Computed values

We ran r2SCAN on r2SCAN+rVV10 geometries on a C atom (bonded to 3 H and O; one of 4 alike) of intact adsorbed Ti(OMe)4 on NiAl(110) (clean surface) (adsorbed at an areal density of 1.08/nm²) and found that its C Bader charge (ground state) is 0.46 e, its final-state partial charge on C from Bader analysis, including the charge of the core hole is -0.61 e, its Bader electron gain ΔN of the adsorbate in response to core ionization (overestimates the transferred charge) is 0.55 and its peak-to-peak variation of the initial-state carbon 1s shift among like atoms is 0.45 eV. When a C atom (in C3H9O3Si; bonded to 3 H and O; one of 3 alike) of the adsorbed product of the step O-H* + SiPh(OMe)3 → O-Si(OMe)3* + C6H6 on am-SiO2 with a surface OH concentration of 4.1 per nm² (adsorbed at an areal density of 0.69/nm²) is calculated with r2SCAN on r2SCAN+rVV10 geometries (remark: one small patch, and a learned potential made the glass; the surface is metastable, as it has a lower form; the product may have lower forms), the C Bader charge (ground state) is 0.48 e, the final-state partial charge on C from Bader analysis, including the charge of the core hole is -0.57 e, the Bader electron gain ΔN of the adsorbate in response to core ionization (overestimates the transferred charge) is 0.06 and the peak-to-peak variation of the initial-state carbon 1s shift among like atoms is 0.27 eV. We ran r2SCAN on r2SCAN+rVV10 geometries on a C atom (bonded to 2 H and 2 C; C-C 1.48 to 1.52 Å) of intact adsorbed Ru(EtCp)2 on bare RuAl(110) (coverage 1.00 per nm²) (remark: partly dissociated, with a bond stretched by over 18%; at best metastable, as a reacted form is lower) and found that its C Bader charge (ground state) is 0.04 e, its final-state partial charge on C from Bader analysis, including the charge of the core hole is -1.08 e and its Bader electron gain ΔN of the adsorbate in response to core ionization (overestimates the transferred charge) is 0.69. When a C atom (bonded to 3 H and N; one of 8 alike) of intact adsorbed Ti(NMe2)4 on am-InGaZnO4 with a surface OH concentration of 6.9 per nm² (adsorbed at an areal density of 0.86/nm²) is calculated with r2SCAN on r2SCAN+rVV10 geometries (remark: one small patch, and a learned potential made the glass; the surface is metastable, as it has a lower form), the C Bader charge (ground state) is 0.37 e, the final-state partial charge on C from Bader analysis, including the charge of the core hole is -0.77 e, the Bader electron gain ΔN of the adsorbate in response to core ionization (overestimates the transferred charge) is 0.14 and the peak-to-peak variation of the initial-state carbon 1s shift among like atoms is 0.70 eV. When the boron-carbon pair (B_C–C_i) in 4H-SiC in P6_3mc, No. 186 (4H structure, charge state -1, at the carbon site coordinated by 4 silicon atoms at 1.89 Å) is calculated with r2SCAN, the mean Bader charge on 2 C atoms at 3.0 Å from the defect centre is -2.71 e, the net Bader charge of one carbon atom located 3.1 Å from the centre of the defect is -2.76 e, the mean Bader charge on 2 C atoms at 3.2 Å from the defect centre is -2.75 e, the net Bader charge of one carbon atom located 3.3 Å from the centre of the defect is -2.75 e, the mean Bader charge on 2 C atoms at 3.5 Å from the defect centre is -2.73 e and the net Bader charge of one carbon atom located 4.6 Å from the centre of the defect is -2.65 e. We ran r2SCAN on r2SCAN+rVV10 geometries on a C atom (bonded to 3 H and C) of intact adsorbed EtSH on Ir(111), with a quarter layer of O in fcc hollows (2×2) (coverage 0.98 per nm²) (remark: the hole is probably overscreened in this small cell) and found that its final-state partial charge on C from Bader analysis, including the charge of the core hole is -1.11 e and its Bader electron gain ΔN of the adsorbate in response to core ionization (overestimates the transferred charge) is 0.44. We ran r2SCAN on r2SCAN+rVV10 geometries on a C atom (bonded to 3 H and C; one of 2 alike) of gaseous isobutene (gas phase, single molecule) and found that its C Bader charge (ground state) is 0.00 e and its final-state partial charge on C from Bader analysis, including the charge of the core hole is -1.13 e. We ran r2SCAN on r2SCAN+rVV10 geometries on a C atom (in C13H17HfO; bonded to 3 H and C; 3.8 Å above the adsorbate-free surface's top heavy atom) of the adsorbed product of the step Si-H* + Hf(MeCp)2Me(OMe) → Si-Hf(MeCp)2(OMe)* + CH4 on H-terminated Si(100)-(2×1) (one H per dimer atom) (adsorbed at an areal density of 0.85/nm²) (remark: the product may have lower forms) and found that its C Bader charge (ground state) is 0.08 e, its final-state partial charge on C from Bader analysis, including the charge of the core hole is -1.13 e and its Bader electron gain ΔN of the adsorbate in response to core ionization (overestimates the transferred charge) is 0.15. We ran r2SCAN on r2SCAN+rVV10 geometries on a C atom (in C4H12HfO4; bonded to 3 H and O; C-O 1.40 Å; one of 3 alike) of reacted Hf(OMe)4 (inserted into a surface Ge-Si bond) on hydrogen-passivated Si0.5Ge0.5(100)-2×1 surface (one H on each dimer atom) (adsorbed at an areal density of 0.82/nm²) (remark: one random arrangement of the alloy; other products may be lower) and found that its C Bader charge (ground state) is 0.55 e, its final-state partial charge on C from Bader analysis, including the charge of the core hole is -0.52 e, its Bader electron gain ΔN of the adsorbate in response to core ionization (overestimates the transferred charge) is 0.12 and its peak-to-peak variation of the initial-state carbon 1s shift among like atoms is 0.31 eV. When a C atom (in C8H10O2Ru; bonded to O and Ru; C-O 1.19 Å, C-Ru 1.80 Å) of the adsorbed product of the step Ru(dmbd)(CO)3 → Ru(dmbd)(CO)2* + CO* (dmbd = 2,3-dimethylbutadiene) on TiN(100) (clean surface) (adsorbed at an areal density of 0.86/nm²) is calculated with r2SCAN on r2SCAN+rVV10 geometries (remark: the product may have lower forms), the C Bader charge (ground state) is 0.80 e, the final-state partial charge on C from Bader analysis, including the charge of the core hole is 0.12 e and the Bader electron gain ΔN of the adsorbate in response to core ionization (overestimates the transferred charge) is 0.83. When a C atom (in C4H10Al; bonded to 3 H and C; one of 2 alike) of reacted AlEt3 (split into C4H10Al (on Co) and C2H5 (on Co)) on clean (0001) surface of cobalt (adsorbed at an areal density of 1.19/nm²) is calculated with r2SCAN on r2SCAN+rVV10 geometries (remark: other products may be lower), the C Bader charge (ground state) is 0.00 e, the final-state partial charge on C from Bader analysis, including the charge of the core hole is -1.09 e, the Bader electron gain ΔN of the adsorbate in response to core ionization (overestimates the transferred charge) is 0.52 and the peak-to-peak variation of the initial-state carbon 1s shift among like atoms is 0.31 eV. When a C atom (in CH3AlCl; bonded to 3 H and Al) of reacted AlMe2Cl (split into CH3AlCl (on Mo and O) and CH3 (on Mo)) on half-monolayer (2×1) phase of O in triply coordinated sites on Mo(110) (adsorbed at an areal density of 0.89/nm²) is calculated with r2SCAN on r2SCAN+rVV10 geometries (remark: other products may be lower), the C Bader charge (ground state) is -0.73 e. When a C atom (in C2F3O; bonded to O and C, and to Co of the surface) of reacted CF3COOH (split into OH (on Co and Si) and C2F3O (on Co and Si)) on bare CoSi2(111), ending in a Si-Co-Si trilayer (coverage 0.91 per nm²) is calculated with r2SCAN on r2SCAN+rVV10 geometries (remark: other products may be lower), the C Bader charge (ground state) is 0.53 e, the final-state partial charge on C from Bader analysis, including the charge of the core hole is -0.31 e and the Bader electron gain ΔN of the adsorbate in response to core ionization (overestimates the transferred charge) is 1.13. We ran r2SCAN on r2SCAN+rVV10 geometries on a C atom (bonded to 3 H and Si; C-Si 1.89 Å) of intact adsorbed SiMe3(NEt2) on Ru(0001)-(2×2) with 0.25 ML of O in hcp sites (adsorbed at an areal density of 0.99/nm²) and found that its C Bader charge (ground state) is -0.74 e, its final-state partial charge on C from Bader analysis, including the charge of the core hole is -1.46 e and its Bader electron gain ΔN of the adsorbate in response to core ionization (overestimates the transferred charge) is 0.37. We ran r2SCAN on r2SCAN+rVV10 geometries on a C atom (in C2H6N; bonded to 3 H and N; one of 2 alike) of the adsorbed product of the step SiMe3(NMe2) → SiMe3* + NMe2* on clean α-Al2O3(0001) surface (adsorbed at an areal density of 0.73/nm²) (remark: the product may have lower forms) and found that its C Bader charge (ground state) is 0.38 e, its final-state partial charge on C from Bader analysis, including the charge of the core hole is -0.75 e and its Bader electron gain ΔN of the adsorbate in response to core ionization (overestimates the transferred charge) is 0.09. When a C atom (bonded to 3 H and C; one of 2 alike) of intact adsorbed acetone on clean (111) surface of rhodium (adsorbed at an areal density of 1.01/nm²) is calculated with r2SCAN on r2SCAN+rVV10 geometries, the C Bader charge (ground state) is -0.02 e, the final-state partial charge on C from Bader analysis, including the charge of the core hole is -1.12 e and the Bader electron gain ΔN of the adsorbate in response to core ionization (overestimates the transferred charge) is 0.54. When a C atom (in C2H6In; bonded to 3 H and In) of reacted InMe3 (split into C2H6In (on Si and Ti) and CH3 (on Si)) on clean (001)-oriented C54 TiSi2 surface (adsorbed at an areal density of 0.64/nm²) is calculated with r2SCAN on r2SCAN+rVV10 geometries (remark: the thin slab distorts; the surface is metastable, as it has a lower form; other products may be lower), the C Bader charge (ground state) is -0.36 e, the final-state partial charge on C from Bader analysis, including the charge of the core hole is -1.19 e and the Bader electron gain ΔN of the adsorbate in response to core ionization (overestimates the transferred charge) is 0.70. We ran r2SCAN on r2SCAN+rVV10 geometries on a C atom (bonded to 3 H and N; one of 8 alike) of intact adsorbed Ti(NMe2)4 on a-Si3N4 with 4.3 NH2/nm² and 4.3 NH/nm² (adsorbed at an areal density of 0.86/nm²) (remark: one small patch, and a learned potential made the glass; the surface is metastable, as it has a lower form; partly dissociated, with a bond stretched by over 18%; a bond of the surface opens) and found that its C Bader charge (ground state) is 0.36 e, its final-state partial charge on C from Bader analysis, including the charge of the core hole is -0.76 e, its Bader electron gain ΔN of the adsorbate in response to core ionization (overestimates the transferred charge) is 0.09 and its peak-to-peak variation of the initial-state carbon 1s shift among like atoms is 0.33 eV. When a C atom (in C6H13S; bonded to 2 H, C and S) of reacted HexSH (split into C6H13S (on W) and H (on W)) on bare W(110) (coverage 0.88 per nm²) is calculated with r2SCAN on r2SCAN+rVV10 geometries (remark: other products may be lower), the C Bader charge (ground state) is -0.07 e, the final-state partial charge on C from Bader analysis, including the charge of the core hole is -1.07 e and the Bader electron gain ΔN of the adsorbate in response to core ionization (overestimates the transferred charge) is 0.75. When a C atom (in C6H18N3Sn; bonded to 3 H and N; C-N 1.47 Å) of the adsorbed product of the step O-H* + Sn(NMe2)4 → O-Sn(NMe2)3* + HNMe2 on hydroxylated m-HfO2(001) at a bridging OH coverage of 7.6 nm⁻² (adsorbed at an areal density of 0.95/nm²) is calculated with r2SCAN on r2SCAN+rVV10 geometries (remark: the product may have lower forms), the C Bader charge (ground state) is 0.34 e, the final-state partial charge on C from Bader analysis, including the charge of the core hole is -0.78 e and the Bader electron gain ΔN of the adsorbate in response to core ionization (overestimates the transferred charge) is 0.15. When a carbon interstitial defect (C_i) in Cu in Fm-3m, No. 225 (lowest-energy site, C coordinated by 6 Cu) is calculated with r2SCAN, the Bader charge on C is -0.90 e and the carbon atomic volume V from Bader partitioning is 8.1 Å³. When a C atom (bonded to 3 H and C) of intact adsorbed EtOH on clean NiSi(010) surface (indexed in Pnma with b as the shortest axis) (adsorbed at an areal density of 0.89/nm²) is calculated with r2SCAN on r2SCAN+rVV10 geometries (remark: the thin slab distorts; the surface is metastable, as it has a lower form), the C Bader charge (ground state) is 0.08 e.